DFT results

triclinic Cd8S2Te3Se3 (P1) by r2SCAN => electron effective mass 0.11 m_e
rhombohedral CsRb2Au3Sb2 (R-3m) by PBEsol+D3 (remark: doubtful) => electron effective mass 0.34 m_e
Sr2Si2As3P (C2) by r2SCAN (remark: doubtful) => electron effective mass 0.40 m_e
rhombohedral SrCaS2 (R-3m) by SCAN+rVV10 => electron effective mass 0.41 m_e
Rb2As2Cl3F5 (P1) by r2SCAN (remark: doubtful) => electron effective mass 2.24 m_e
monoclinic BeZn3TeS3 (Cm) by PBEsol+D3 => electron effective mass 0.20 m_e
tetragonal CsKCd2Cl4Br2 (I4/mmm) by HSE06 => electron effective mass 0.24 m_e
trigonal Be2HgZnTe4 (P3m1) by PBEsol+D3(BJ) => electron effective mass 0.10 m_e
monoclinic Ca6Se3Te2S (C2/m) by r2SCAN (remark: doubtful) => electron effective mass 0.40 m_e
rhombohedral Al7P2As2Sb3 (R3m) by HSE06 (remark: doubtful) => electron effective mass 0.35 m_e
BeInAlSe4 (I-4) by PBEsol => electron effective mass 0.17 m_e
tetragonal Zn2GeSiAs4 (I-4) by PBEsol (remark: doubtful) => electron effective mass 0.05 m_e
orthorhombic Ti2N2O (Cmc21) by r2SCAN => electron effective mass 0.93 m_e
monoclinic ZnN6 (C2) by r2SCAN (remark: doubtful) => electron effective mass 1.44 m_e
hexagonal KHIBr (P63mc) by rMGGAC => electron effective mass 0.49 m_e
Ba2FeH6 (Fm-3m) by WC (remark: doubtful) => electron effective mass 1.20 m_e
tetragonal Ba4PbTeSe4 (I4/m) by r2SCAN (remark: doubtful) => electron effective mass 0.21 m_e
monoclinic YLuCu2Te4 (P2/m) by r2SCAN => electron effective mass 0.29 m_e
rhombohedral KNbSe3 (R-3) by mTASK => electron effective mass 1.69 m_e
rhombohedral Mg5Se2Te3 (R3m) by PBEsol+D3(BJ) => electron effective mass 0.19 m_e
Y2VPO8 (I-4m2) by MN15-L => electron effective mass 1.70 m_e
Mg5STe4 (R3m) by r²SCAN+rVV10 => electron effective mass 0.27 m_e
Cs2MgZnAg2Se4 (C222) by PBEsol => electron effective mass 0.26 m_e
orthorhombic Rb2ZrClI2Br3 (Fmm2) by r2SCAN (remark: doubtful) => electron effective mass 1.48 m_e